At the r2SCAN+rVV10 level, the neutral As(Sb) defect in Ga3Al3As5Sb in P3m1, #156 (48-atom supercell, referenced to the pure elements) (remark: doubtful: it includes the strain energy of another functional's geometry) shows an energy of formation of -0.66 eV.
At the MS2 level, the (001) surface of SiGe in Pmma (11.0 Å film, hydrogen-capped) shows an ionization energy of 5.03 eV.
According to DFT (PBEsol), Lu2TaAsO8 in Cm has an average bond length from Lu to its 8 closest atoms of 2.407 angstrom.
According to r2SCAN+D3(BJ), CuSnO2 in P4mm has an electronic density of states near the Fermi level (within about 0.2 eV) of 0.369 states/eV per atom and an average electron speed at the Fermi level of 3.847 10⁵ m/s.